Calculated properties

compound & space group & case & functional & remark & result \\
\hline
Ni3Si & Pm-3m & Br trapped at a vacancy of Si, Br next to 12 Ni & RPBE on rescaled r2SCAN geometries & not checked against measurements; the small cell strains the interstitial, raising its energy & binding energy E_b between the vacancy and the Br interstitial (zero-point vibrations omitted, positive if binding is favourable) 5.81 eV; vacancy trap binding energy for the bromine interstitial (attraction positive, r2SCAN ZPVE included) 5.82 eV \\
gallium(III) antimonide & - & Mn(Ga), charge state -1, 5 unpaired electrons, free-carrier scattering neglected & r2SCAN + T-matrix and Boltzmann transport & this method missed its lab check on dopants that give free carriers; the defect's scattering is probably a little low; leaves out scattering by the defect's spin or reorientation & critical defect density n_c for a 10% loss of lattice thermal conductivity (LTC) at 300 K 1.2e+19 cm⁻³; critical defect density n_c for a 50% loss of lattice thermal conductivity (LTC) at 300 K 2e+20 cm⁻³ \\
hydroxylated (101) face of α-cristobalite SiO2 with 4.9 OH nm⁻² present as single silanols & - & band of the Si-O stretch of OH bonded to Si (mixed with the bend of OH bonded to Si; one mode per cell) at the reacting site after the step O-Hf(OMe)3* → O-HfH(OMe)2* + H2C=O (earlier: Hf(OMe)4 monomer binds at O-H and loses OMe as MeOH), in-plane cell area of 1.6 nm² & rev-vdW-DF2 & the product may have lower forms & average bond length for the stretching mode 1.627 Å \\
gas-phase formation of InH3 and HF from InH2F and H2 by protonolysis & - & - & transition-state theory with Eckart tunneling on PBE0-D3(BJ)//ωB97X-D3(BJ) & the same calculation in ωB97M-V missed its lab check on rates & log10(k_∞/cm³ molecule⁻¹ s⁻¹) at 100 °C -21.4; log10(k_∞/cm³ molecule⁻¹ s⁻¹) at 200 °C -19.4; log10(k_∞/cm³ molecule⁻¹ s⁻¹) at 300 °C -18.0; log10(k_∞/cm³ molecule⁻¹ s⁻¹) at 400 °C -17.1 \\
amorphous indium-zinc oxide (2:1 In:Zn) & - & In atom (bonded to 6 O; 2.94 Å from the defect) at interstitial H (charge -1; as a hydroxyl; nearest metals Zn at 2.4 Å, In at 2.6 Å, In at 2.7 Å, Zn at 2.8 Å and In at 2.9 Å) & r²SCAN & such values missed their lab check, which had only other elements; a learned potential made the glass; it may ionize in a larger cell; metals trap two of the electrons, and in HSE06 such forms are almost never as stable as charge +1; includes a lasting rearrangement of the glass & ¹¹⁵In nuclear quadrupole coupling constant (C_Q) -255 MHz; η_Q 0.04 \\
Si_2O≡Si• dangling bond with added CH3, near the HfO2/Si(001) interface & - & 0.5 Å deep in Si, interface 1, top HfO2/Si(001) interface & HISS & one site in one model; shallow levels aren't counted; a lower structure may be missing & q for all E_F within the Si band gap 0.00 e \\
amorphous indium-gallium oxide (1:2 In:Ga) & - & In atom (bonded to 5 O; to 6 O without the defect; 3.47 Å from the defect) at interstitial H (charge -1; as a hydroxyl; nearest metals Ga at 2.3 Å, Ga at 2.5 Å, Ga at 2.5 Å, Ga at 2.6 Å and In at 3.0 Å) & HSE06 on r2SCAN geometries & such values missed their lab check, which had only other elements; a learned potential made the glass; metals trap two of the electrons, and in HSE06 such forms are almost never as stable as charge +1; includes a lasting rearrangement of the glass & ¹¹⁵In nuclear quadrupole coupling constant (C_Q) -127 MHz \\
second saddle point along the aqueous acid-hydrolysis pathway for Si-O bond scission in SiF3-OSiH3 by H3O⁺ (SiO2 cluster model) & - & 4 further explicit waters, etchant at 1 mol/L, associative path; at this point: 2 H transfers & B3LYP-D4/C-PCM & - & r(Si–O_leaving) 1.821 Å; imaginary frequency (absolute value) 92 1/cm \\
the transition state of the gas-phase ligand exchange TiHBr3 + SiH4 → TiH2Br2 + SiH3Br & - & singlet path & ωB97X-D3(BJ) & - & imaginary frequency ν‡ (absolute value) 229 1/cm; internuclear distance R(Ti–Si) of the additional bond between the two reactant fragments 2.94 Å; Ti-Si MBO (additional reactant–reactant bond) 0.28; net Hirshfeld charge on the first reactant moiety -0.03 e \\
amorphous-phase Si2N2O & - & reaction Si-N + H2S → Si-SH + H-N of one molecule with one Si-N bond, cleavage of one typical 1.73 Å bond between the attacked Si (bonded to 1 O, 3 N) and N (bonded to 3 Si, at 108° and 111° to the cleaved bond) & rev-vdW-DF2 on r2SCAN+rVV10 geometries & the same calculation in r2SCAN+rVV10 missed its lab check on reaction energies; a learned potential made the glass; the attacked bond doesn't fully break & net reaction energy E_rxn (reference: molecule in vacuum and empty glass matrix, negative values favorable) 3.42 eV \\
3C-SiC & F-43m & Cl on C's site, net spin 1 μB at charge +2 and 0 μB at charge +1 & HSE & such barriers missed their lab check, and real ones can be far lower & classical electron capture barrier at charge +2 from the configuration coordinate diagram 0.26 eV; E_b (Marcus), electron capture, q = +2 0.24 eV \\
the gas-phase addition RuOF4 + N2H4 → Ru(NH2NH)(OH)F4 & - & - & ωB97X-D3(BJ) & spin-contaminated & S(TS) − S(separated reactants) at 298 K and 1 bar on the singlet spin surface -136.9 J/(mol K); zero-point energy of the singlet transition state relative to the separated reactants -6.6 kJ mol⁻¹ \\